Simulation summary

Cs2WS4 (space group Pnma) by r2SCAN+rVV10 => K_0 17 GPa
MnPd3O8 (space group R-3m), (01-12) surface by r2SCAN => surface energy per unit area 1.3 J/m2
SrWN3 (space group C2/m) by r2SCAN => K_0 103 GPa
Ag₂BeGeSe₄ (space group I-4, no. 82) by HSE06 => calculated minimum vertical gap between the valence and conduction bands 1.69 eV, calculated band gap in the presence of spin-orbit coupling 1.64 eV
SrHg₅ (space group P6/mmm, no. 191) by the RPA on formation and cohesion (on r2SCAN's orbitals) => RPA energy of formation ΔE_f -0.247 eV/atom, RPA atomization energy per atom 0.83 eV/atom
erbium oxyselenide (space group P-3m1, no. 164) by AMSET (on r2SCAN's bands) => electron mobility in the cell 38.2 cm²/Vs, hole mobility in the cell 34.4 cm²/Vs
Zr3Co8In (space group P3m1) by r2SCAN => volume 14 Å3/atom
Na₂PdH₄ (space group I4/mmm, no. 139) by r2SCAN => modulus of elasticity in shear 13 GPa, Young's modulus E 32 GPa